Task: estimate the r2SCAN+rVV10 result for the reaction GeH3C4H9(g) → GeH2C4H9* + H* (dissociative adsorption) at neighbouring atoms of two dimers in one row (bare Si and bare Si) on otherwise H-covered Si(001)-2×1 (2.36 nm² cell).
Answer: length of the newly formed Ge-Si bond in the product 2.39 Å and length of the newly formed H-Si bond in the product 1.49 Å